AgMo [Pmma] by TM => calculated electronic band gap 0.0 eV